Calculated properties

crystal, case, functional, remark, result
oxidation of the Ge-Si bond in the SiGe cluster model GeH(GeH3)(SiH3)-SiH3 by aqueous peracetic acid, "one-step oxidation, [etchant] = 1 M, 3 extra explicit H2O", r²SCAN-D4/SMD//B3LYP-D4, this method missed its lab check; the change with temperature is unreliable; ωB97M-V's barriers for Ge and SiGe are far above those from measured etch rates, base-10 logarithm of the per-bond Eyring rate in s⁻¹ at 80 °C and an etchant concentration of 1 mol L⁻¹ 0.9
"aqueous Si(OH)3-OSiH3 + HF reaction (Si–O cleavage, SiO2 cluster model)", "with 4 extra explicit water molecules and 1 M etchant, via an associative route", ωB97M-V/C-PCM//B3LYP-D4, this method missed its lab check; the change with temperature is unreliable, base-10 logarithm of the per-bond Eyring rate in s⁻¹ at 80 °C and an etchant concentration of 1 mol L⁻¹ 0.8
wet-chemical oxidation of the Ge-H bond in Ge(GeH3)F2-H (cluster model for Ge) with aqueous PAA (peracetic acid), "one-step oxidation, [etchant] = 1 M, 3 extra explicit H2O", ωB97M-V/C-PCM//B3LYP-D4, "this method missed its lab check; the change with temperature is unreliable; B3LYP-D4 and ωB97M-V disagree, so the saddle may be misplaced; probably too high, as this functional overestimates saddles with a long O-O bond; ωB97M-V's barriers for Ge and SiGe are far above those from measured etch rates", base-10 logarithm of the per-bond Eyring rate in s⁻¹ at 80 °C and an etchant concentration of 1 mol L⁻¹ -9.7
the aqueous cleavage of the Ge-Ge bond of Ge(GeH3)3-GeH3 (a cluster model of germanium) by F⁻, "3 further explicit waters, etchant at 1 mol/L, direct path with no adduct", ωB97M-V/C-PCM//B3LYP-D4, this method missed its lab check; the change with temperature is unreliable; ωB97M-V's barriers for Ge and SiGe are far above those from measured etch rates, base-10 logarithm of the per-bond Eyring rate in s⁻¹ at 80 °C and an etchant concentration of 1 mol L⁻¹ -13.0
"acidic Ge–O hydrolysis (cluster: GeCl2(OH)-OGeH3, model for: GeO2, etchant: aq. H3O⁺)", "with 3 extra explicit water molecules and 1 M etchant, via an associative route", PBE0-D3(BJ)/SMD//B3LYP-D4, this method missed its lab check; the change with temperature is unreliable, base-10 logarithm of the per-bond Eyring rate in s⁻¹ at 80 °C and an etchant concentration of 1 mol L⁻¹ 2.5; base-10 logarithm of the per-bond Eyring rate in s⁻¹ at 160 °C and an etchant concentration of 1 mol L⁻¹ 2.4
"breaking of the Ga-P bond in a cluster model of GaP, Ga(OH)2(H2O)-PH2, on reaction with OH⁻ in the aqueous phase", "1 further explicit water, etchant at 1 mol/L, hydrolysis", ωB97M-V/C-PCM//B3LYP-D4, "this method missed its lab check; the change with temperature is unreliable; the metal has fewer neighbors than in many solids, so may react far more easily than its film; the metal may hold too few waters; with so few waters the separated reactants lie too high, so the etchant seems too reactive; ωB97M-V's barriers on metals are below measured ones", base-10 logarithm of the per-bond Eyring rate in s⁻¹ at 80 °C and an etchant concentration of 1 mol L⁻¹ -2.0
the aqueous cleavage of the Si-Cl bond of Si(OSiH3)2(OH)-Cl (a cluster model of SiO2 with leftover Cl) by HF2⁻, "3 further explicit waters, etchant at 1 mol/L, direct path with no adduct", PBE0-D3(BJ)/SMD//B3LYP-D4, this method missed its lab check; the change with temperature is unreliable, base-10 logarithm of the per-bond Eyring rate in s⁻¹ at 80 °C and an etchant concentration of 1 mol L⁻¹ 4.6
splitting of the silicon model compound Si(SiH3)(OH)F-SiH3 at the Si-Si bond by the HF2⁻ anion in water, "with 3 extra explicit water molecules and 1 M etchant, via an associative route", r²SCAN-D4/SMD//B3LYP-D4, this method missed its lab check; the change with temperature is unreliable, base-10 logarithm of the per-bond Eyring rate in s⁻¹ at 80 °C and an etchant concentration of 1 mol L⁻¹ 4.2
breaking of the Si-N bond by HF2⁻(aq) in SiN_x modeled as the cluster Si(NH2)2(OH)-NH2, "with 3 extra explicit water molecules and 1 M etchant, via an associative route", r²SCAN-D4/SMD//B3LYP-D4, this method missed its lab check; the change with temperature is unreliable; ωB97M-V's Si-N barriers are far below those from measured etch rates, base-10 logarithm of the per-bond Eyring rate in s⁻¹ at 80 °C and an etchant concentration of 1 mol L⁻¹ 7.4
Si–O bond cleavage in Si(OSiH3)2(OH)-OSiH3 (SiO2 cluster model) by HF with acetic acid in aqueous solution, "with 3 extra water molecules treated explicitly, 1 mol L⁻¹ preassembled etchant, via an associative pathway", ωB97M-V/C-PCM//B3LYP-D4, this method missed its lab check; the change with temperature is unreliable, common logarithm of the transition-state theory (TST) rate per bond per second with 1 molar pre-associated etchant at 80 °C 2.2
"aqueous Si(OH)2F-OSi(OH)3 + H3PO4 reaction (Si–O cleavage, SiO2 cluster model)", "with 3 extra explicit water molecules and 1 M etchant, via an associative route", r²SCAN-D4/SMD//B3LYP-D4, this method missed its lab check; the change with temperature is unreliable, base-10 logarithm of the per-bond Eyring rate in s⁻¹ at 80 °C and an etchant concentration of 1 mol L⁻¹ 4.0; base-10 logarithm of the per-bond Eyring rate in s⁻¹ at 160 °C and an etchant concentration of 1 mol L⁻¹ 3.3
Ge-H bond cleavage in Ge(GeH3)2(SiH3)-H (SiGe cluster model) by aqueous HF, "direct reaction in 1 M etchant without forming an adduct, 3 extra explicit solvent waters", ωB97M-V/C-PCM//B3LYP-D4, this method missed its lab check; the change with temperature is unreliable; ωB97M-V's barriers for Ge and SiGe are far above those from measured etch rates, base-10 logarithm of the per-bond Eyring rate in s⁻¹ at 80 °C and an etchant concentration of 1 mol L⁻¹ -13.9
cleavage of the Si-N bond in Si(OH)3-NHSiH3 (a Si3N4 model cluster) by aqueous F⁻, "1 further explicit water, etchant at 1 mol/L, associative path", ωB97M-V/C-PCM//B3LYP-D4, "this method missed its lab check; the change with temperature is unreliable; with so few waters the separated reactants lie too high, so the etchant seems too reactive; ωB97M-V's Si-N barriers are far below those from measured etch rates", base-10 logarithm of the per-bond Eyring rate in s⁻¹ at 80 °C and an etchant concentration of 1 mol L⁻¹ 4.1
"aqueous Si(OH)3-OGe(OH)3 + HF reaction (Si–O cleavage, SiGe oxide cluster model)", "with 3 extra explicit water molecules and 1 M etchant, via an associative route", LC-ωPBE-D3(BJ)/SMD//B3LYP-D4, this method missed its lab check; the change with temperature is unreliable, base-10 logarithm of the per-bond Eyring rate in s⁻¹ at 80 °C and an etchant concentration of 1 mol L⁻¹ 3.6
aqueous-phase hydrolysis of the Ga-P linkage by water in the Ga(OH)2(H2O)-PH2 cluster representing GaP, "microsolvated by 3 additional waters, hydrolysis in pure water", r²SCAN-D4/SMD//B3LYP-D4, "this method missed its lab check; the change with temperature is unreliable; the metal has fewer neighbors than in many solids, so may react far more easily than its film; the metal may hold too few waters; ωB97M-V's barriers on metals are below measured ones", log10 of the reaction rate per bond in 1/s from the Eyring equation for pure water at 80 °C 4.6; log10 of the reaction rate per bond in 1/s from the Eyring equation for pure water at 160 °C 5.3
the aqueous cleavage of the Ge-Ge bond of GeH3-GeH3 (a cluster model of germanium) by water, "3 further explicit waters, in pure water, direct path with no adduct", LC-ωPBE-D3(BJ)/SMD//B3LYP-D4, "this method missed its lab check; the change with temperature is unreliable; rough, as its top isn't a saddle; ωB97M-V's barriers for Ge and SiGe are far above those from measured etch rates", log10 of the reaction rate per bond in 1/s from the Eyring equation for pure water at 80 °C -15.1; log10 of the reaction rate per bond in 1/s from the Eyring equation for pure water at 160 °C -11.1